BiSbO4 (I41/a)
functional: DD-r2SCANH
theoretical bandgap: 4.29 eV